First-principles data

Task: estimate the ωB97M-V on a saddle from the learned potential OrbMol-v2 result for the gas-phase ligand exchange Ru(dmpd)2 + AlH3 → RuH(dmpd) + AlH2(dmpd) (dmpd: 2,4-dimethylpentadienyl) (remark: not checked against measurements; DFT didn't confirm this saddle).
Answer: relative electronic energy of the singlet TS for step 2 of 2 (separated reactants taken as zero) -78.8 kJ/mol

Q: What does PBE0-D3(BJ) on a saddle from the learned potential OrbMol-v2 give for the homogeneous gas reaction in which WCl6 and BH3 swap ligands to yield WHCl5 and BH2Cl (remark: not checked against measurements; DFT didn't confirm this saddle)?
A: The relative electronic energy of the singlet TS for step 2 of 2 (separated reactants taken as zero) is -40.6 kJ/mol.

Q: What does ωB97M-V on a saddle from the learned potential OrbMol-v2 give for the gas-phase ligand exchange WH2Cp2 + AlCl3 → WH2CpCl + AlCpCl2 (remark: not checked against measurements; DFT didn't confirm this saddle)?
A: The relative electronic energy of the singlet TS for step 2 of 2 (separated reactants taken as zero) is 108.4 kJ/mol.

Task: estimate the PW6B95-D3(BJ) on a saddle from the learned potential OrbMol-v2 result for the gas-phase oxidative addition CoCp(CO) + CH4 → CoH(CH3)Cp(CO) (remark: not checked against measurements; DFT didn't confirm this saddle).
Answer: transition-state electronic energy relative to the separated reactants (triplet path) 179.3 kJ/mol

Task: estimate the ωB97M-V on a saddle from the learned potential OrbMol-v2 result for gas-phase abstraction from InCl3 by SiCl3 to form InCl2 and SiCl4 (remark: not checked against measurements; DFT didn't confirm this saddle).
Answer: E_elec(TS) − E_elec(separated reactants) on the doublet surface -21.3 kJ/mol

Q: What does ωB97M-V on a saddle from the learned potential OrbMol-v2 give for the gas-phase oxidative addition CuCl + H2O → CuH(OH)Cl (remark: not checked against measurements; DFT didn't confirm this saddle)?
A: The saddle-point electronic energy on the singlet PES relative to the reactant asymptote is 134.3 kJ/mol.

Q: What does r2SCAN-D4 on a saddle from the learned potential OrbMol-v2 give for the gas-phase silylation Rh(cod)Cp + SiH4 → Rh(SiH3)(cod) + CpH (cod: 1,5-cyclooctadiene) (remark: not checked against measurements; DFT didn't confirm this saddle)?
A: The relative electronic energy of the singlet TS for step 1 of 2 (separated reactants taken as zero) is 62.9 kJ/mol.

Task: estimate the PW6B95-D3(BJ) on a saddle from the learned potential OrbMol-v2 result for the gas-phase insertion Ru(CH3)Cp(CO)2 + SiH2 → Ru(SiH2CH3)Cp(CO)2 (remark: not checked against measurements; DFT didn't confirm this saddle).
Answer: saddle-point electronic energy on the singlet PES relative to the reactant asymptote 22.7 kJ/mol

Task: estimate the r2SCAN-D4 on a saddle from the learned potential OrbMol-v2 result for NiCl2 + NH3 → NiH(NH2)Cl2 (gas phase, oxidative addition) (remark: not checked against measurements; DFT didn't confirm this saddle).
Answer: transition-state electronic energy relative to the separated reactants (triplet path) 169.7 kJ/mol

Task: estimate the ωB97M-V on a saddle from the learned potential OrbMol-v2 result for the gas-phase oxidative addition Ru(PhEt) + H2 → RuH2(PhEt) (PhEt: ethylbenzene) (remark: not checked against measurements; DFT didn't confirm this saddle).
Answer: transition-state electronic energy relative to the separated reactants (triplet path, step 1 of 2) -8.7 kJ/mol

Task: estimate the PBE0-D3(BJ) on a saddle from the learned potential OrbMol-v2 result for the homogeneous gas reaction in which RuOF4 and AlCl3 swap ligands to yield RuOClF3 and AlCl2F (remark: not checked against measurements; DFT didn't confirm this saddle).
Answer: relative electronic energy of the singlet TS for step 1 of 2 (separated reactants taken as zero) -67.1 kJ/mol

Task: estimate the ωB97M-V on a saddle from the learned potential OrbMol-v2 result for the gas-phase silylation MoF6 + SiH4 → Mo(SiH3)F5 + HF (remark: not checked against measurements; DFT didn't confirm this saddle).
Answer: saddle-point electronic energy on the singlet PES relative to the reactant asymptote 179.5 kJ/mol

Q: What does PBE0-D3(BJ) on a saddle from the learned potential OrbMol-v2 give for the gas-phase ligand exchange SiCl(CH3)3 + Zn(C2H5)2 → SiCl(CH2CH3)(CH3)2 + Zn(C2H5)(CH3) (remark: not checked against measurements; DFT didn't confirm this saddle)?
A: The saddle-point electronic energy on the singlet PES relative to the reactant asymptote is 156.9 kJ/mol.

Task: estimate the PW6B95-D3(BJ) on a saddle from the learned potential OrbMol-v2 result for the gas-phase insertion reaction of SiH2 with CrO2Cl2 giving CrO2(SiH2Cl)Cl (remark: not checked against measurements; DFT didn't confirm this saddle).
Answer: relative electronic energy of the singlet TS for step 1 of 2 (separated reactants taken as zero) -97.5 kJ/mol and relative electronic energy of the singlet TS for step 2 of 2 (separated reactants taken as zero) -240.5 kJ/mol

Q: What does PBE0-D3(BJ) on a saddle from the learned potential OrbMol-v2 give for the gas-phase oxidative addition IrCp(CO) + NH3 → IrH(NH2)Cp(CO) (remark: not checked against measurements; DFT didn't confirm this saddle; strong spin-orbit coupling is left out)?
A: The transition-state electronic energy relative to the separated reactants (triplet path) is 147.7 kJ/mol.

Q: What does PW6B95-D3(BJ) on a saddle from the learned potential OrbMol-v2 give for CoCl2 + NH3 → CoH(NH2)Cl2 (gas phase, oxidative addition) (remark: not checked against measurements; DFT didn't confirm this saddle)?
A: The E_elec(TS) − E_elec(separated reactants) on the doublet surface is 237.5 kJ/mol.

Q: What does PW6B95-D3(BJ) on a saddle from the learned potential OrbMol-v2 give for CuCl + SiH4 → CuH(SiH3)Cl (gas phase, oxidative addition) (remark: not checked against measurements; DFT didn't confirm this saddle)?
A: The transition-state electronic energy relative to the separated reactants (triplet path) is 316.1 kJ/mol.

Task: estimate the ωB97M-V on a saddle from the learned potential OrbMol-v2 result for the homogeneous gas reaction in which MoOCl4 and BH3 swap ligands to yield MoH(O)Cl3 and BH2Cl (remark: not checked against measurements; DFT didn't confirm this saddle).
Answer: relative electronic energy of the singlet TS for step 2 of 2 (separated reactants taken as zero) -71.1 kJ/mol

Task: estimate the PBE0-D3(BJ) on a saddle from the learned potential OrbMol-v2 result for the homogeneous gas reaction in which PtCl2(CO)2 and Si2H6 swap ligands to yield PtHCl(CO)2 and SiH3SiH2Cl (remark: not checked against measurements; DFT didn't confirm this saddle).
Answer: saddle-point electronic energy on the singlet PES relative to the reactant asymptote 91.1 kJ/mol

Task: estimate the PW6B95-D3(BJ) on a saddle from the learned potential OrbMol-v2 result for the gas-phase protolysis Ir(C2H4)2Cp + HCl → Ir(C2H4)2Cl + CpH (remark: not checked against measurements; DFT didn't confirm this saddle).
Answer: saddle-point electronic energy on the singlet PES relative to the reactant asymptote 100.1 kJ/mol

Task: estimate the ωB97M-V on a saddle from the learned potential OrbMol-v2 result for W(CO)5 + N2H4 → W(NH2)2(CO)5 (gas phase, oxidative addition) (remark: not checked against measurements; DFT didn't confirm this saddle).
Answer: saddle-point electronic energy on the singlet PES relative to the reactant asymptote 160.2 kJ/mol

Q: What does ωB97M-V on a saddle from the learned potential OrbMol-v2 give for the gas-phase ligand exchange Rh(CH2CHCH2)3 + Al(C2H5)3 → Rh(CH2CHCH2)2(C2H5) + Al(CH2CHCH2)(C2H5)2 (remark: not checked against measurements; DFT didn't confirm this saddle)?
A: The relative electronic energy of the singlet TS for step 2 of 2 (separated reactants taken as zero) is 29.9 kJ/mol.

Task: estimate the r2SCAN-D4 on a saddle from the learned potential OrbMol-v2 result for the formation of W(NH2O)(OH)Cl2 from WO2Cl2 and NH3 via gas-phase addition (remark: not checked against measurements; DFT didn't confirm this saddle; strong spin-orbit coupling is left out).
Answer: relative electronic energy of the singlet TS for step 1 of 2 (separated reactants taken as zero) 404.8 kJ/mol

Task: estimate the PW6B95-D3(BJ) on a saddle from the learned potential OrbMol-v2 result for gas-phase silyl group transfer between MoBr4 and Si2H6 producing Mo(SiH3)Br3 and SiH3Br (remark: not checked against measurements; DFT didn't confirm this saddle).
Answer: transition-state electronic energy relative to the separated reactants (triplet path) 69.5 kJ/mol